At the r2SCAN+rVV10 level, a shorted capacitor of tetragonal (P4mm) PbTiO3 (001) between Pt(001) electrodes (21 cation planes thick, ending in PbO, fcc Pt strained to fit the film, abrupt single-domain model, planes counted from the interface that the polarization points away from) (remark: not checked against measurements) shows a density of states at the Fermi level in cation plane 19 of 0.0015 per eV per cation, a density of states at the Fermi level in cation plane 20 of 0.0099 per eV per cation and a density of states at the Fermi level in cation plane 21 of 0.066 per eV per cation.

According to r2SCAN+rVV10, a short-circuited SrRuO3/PbTiO3/SrRuO3 (001) capacitor with a tetragonal P4mm film and SrO-terminated electrodes (25 cation planes thick, ending in TiO2, cubic perovskite SrRuO3 strained to fit the film, abrupt single-domain model, planes counted from the interface that the polarization points away from) (remark: not checked against measurements) has a density of states at the Fermi level in cation plane 19 of 0.00014 per eV per cation, a density of states at the Fermi level in cation plane 20 of 0.00025 per eV per cation, a density of states at the Fermi level in cation plane 21 of 0.020 per eV per cation, a density of states at the Fermi level in cation plane 22 of 0.0016 per eV per cation, a density of states at the Fermi level in cation plane 23 of 0.22 per eV per cation and a density of states at the Fermi level in cation plane 24 of 0.0034 per eV per cation.